DFT results

Pb3NiN2O (space group P4/mmm) was studied in r²SCAN (remark: doubtful), where its lattice constant c equals 8.884 Å.
Within MN15-L, CrPt2In (space group P4/mmm) (-1.2% biaxial strain in the (001) plane) is found to have a net magnetic moment of 0.00 μB per atom.
Y2SiCrO8 (space group I-4) (at 2 GPa) was studied in r²SCAN, where its calculated smallest direct gap equals 0.999 eV.
Sn5SiN8 (space group R-3m) was studied in PET-OMat-S (machine-learned potential), where its formation energy equals 0.05 eV per atom.
C4H6N2S3 (space group P2_1/c) was studied in HSE12 (remark: doubtful), where its hole mass (harmonic mean over directions) equals 4.610 m_e.
Within GGA-PBEsol, La2Zn5Al3 (space group P-4m2) is found to have a bulk modulus of 78 GPa.
Within GGA-PBEsol, VNi2Si (space group P2_1/m) is found to have a volume of 11.3 Å³ per atom.
Y6Al2O (space group Fm-3m) was studied in MACE-MPA-0 (machine-learned potential), where its shear modulus (Hill average) equals 34.88 GPa, its Young's modulus (Hill average) equals 87.82 GPa, its elastic constant C11 equals 97.99 GPa, its elastic constant C12 equals 42.04 GPa, its elastic constant C44 equals 40.43 GPa and its Poisson's ratio (Hill average) equals 0.259.